vdW-DF-cx gives Re$_2$PS$_4$I$_2$ [P$\bar{1}$, no. 2] a volume of 27.5 Å³ per atom. a learned potential, harmonic, on a structure that the potential relaxed and DFT didn't predicts that Zr5Al3N [P63/mcm] has a lowest optical phonon at Γ (negative if imaginary) by a learned potential of -4 cm⁻¹, a highest phonon at Γ without the LO shift by a learned potential of 578 cm⁻¹, a lowest phonon among the waves that double the cell (negative if imaginary) by a learned potential of 30 cm⁻¹ and a top of the phonon spectrum by a learned potential of 580 cm⁻¹. r2SCAN+U with independent particles and r2SCAN+U's gap, at long wavelengths predicts that the tin tungsten oxide SnWO$_4$ [P2/c, no. 13] has a long-wave birefringence by independent particles of 0.244 and a long-wave refractive index by independent particles of 2.29. DFT (r2SCAN) gives a (001)-oriented surface of Ca$_2$TaSi$_6$N$_{11}$ [P4bm, no. 100] (remark: may be polar) a surface energy of 2.00 J/m². DFT (r2SCAN) gives the nickel gallium silicide NiGaSi [F$\bar{4}$3m, no. 216] (spin-orbit: if heavy) a phonon-limited resistivity at 300 K along the best direction in r2SCAN, with any correction for spin-orbit coupling of 7.44 μΩ cm, a ratio of the highest to the lowest resistivity by direction in r2SCAN, with any correction for spin-orbit coupling of 1.00, a phonon-limited resistivity at 77 K by Ziman's formula in r2SCAN, with any correction for spin-orbit coupling of 0.92 μΩ cm, a rise of the phonon-limited resistivity with temperature at 300 K in r2SCAN, with any correction for spin-orbit coupling of 0.384 % per K, a Drude lifetime of the electrons at 300 K in r2SCAN, with any correction for spin-orbit coupling of 11.0 fs and a plasma energy in r2SCAN, with any correction for spin-orbit coupling of 7.73 eV. r2SCAN+rVV10 gives a (10$\bar{1}$7)-oriented surface of tungsten boride W$_2$B$_3$ [R$\bar{3}$m, no. 166] a surface energy of 3.95 J/m². DFT (r2SCAN) gives Zn4TeO7 [F-43m] a shear modulus of 35 GPa and a Young's modulus of 98 GPa. r2SCAN+rVV10 gives lithium aluminum selenide [P-4m2] (temperature: 300, grain: 20) a lattice thermal conductivity in its best direction at 300 K by the Boltzmann equation in r2SCAN of 27.97 W/(m K), a mean lattice thermal conductivity with one isotope of each element at 300 K by the Boltzmann equation in r2SCAN of 24.62 W/(m K), a share of the heat-carrying phonons' scattering that is by four-phonon collisions at 300 K by the Boltzmann equation in r2SCAN of 16.0 %, a free path beyond which half of the heat is carried at 300 K by the Boltzmann equation in r2SCAN of 68.1 nm, a lattice thermal conductivity along a at 300 K by the Boltzmann equation in r2SCAN of 27.97 W/(m K) and a lattice thermal conductivity along b at 300 K by the Boltzmann equation in r2SCAN of 27.97 W/(m K). r2SCAN+U, harmonic gives the aluminum vanadium oxide AlVO$_4$ [P3$_1$21, no. 152] (element: V) a lowest optical phonon at Γ (negative if imaginary) by r2SCAN+U of 29 cm⁻¹, a highest phonon at Γ without the LO shift by r2SCAN+U of 1040 cm⁻¹, a lowest phonon among the waves that double the cell (negative if imaginary) by r2SCAN+U of 27 cm⁻¹, a most imaginary phonon (negative, or 0 if there is none) by r2SCAN+U of 0 cm⁻¹, a top of the phonon spectrum by r2SCAN+U of 1052 cm⁻¹ and a mean phonon frequency by r2SCAN+U of 454 cm⁻¹. hybrid DFT (HSE06) gives the potassium uranium sulfide KUS$_3$ [I4/mcm, no. 140] a calculated least direct gap of 1.68 eV and a calculated band gap with spin-orbit coupling of 1.38 eV. r2SCAN+U with the gap of HSE06, with independent particles predicts that Mo$_4$O$_{11}$F [Pc, no. 7] (gap: HSE06, wavelength: 281, period: 113, width: 34, height: 170) has a film's refractive index n at 281 nm of 2.88 and a film's extinction coefficient k at 281 nm of 1.34. DFT (r2SCAN) gives Cu5Zn3Al3 [P3m1] a root-mean-square Fermi velocity of 10.71 10⁵ m/s, a plasma frequency along a of 7.64 eV, a plasma frequency along b of 7.64 eV and a plasma frequency along c of 5.07 eV. DFT (r2SCAN) predicts that Mo7N6 [R-3m] has a formation energy of -0.47 eV per atom. hybrid DFT (HSE06) gives Li2MgSn2Te4 [R-3m] a calculated least direct gap of 1.28 eV and a calculated band gap with spin-orbit coupling of 0.96 eV. DFT (PBEsol) gives HfPN [P4/nmm, no. 129] a density of 9.94 g/cm³, an energy above competing phases of 64 meV/atom and a states at Fermi level of 0.14 per eV per atom. DFT (r2SCAN) predicts that the (110) surface of Fe2CoRu [Fm-3m] has a surface energy of 2.62 J/m².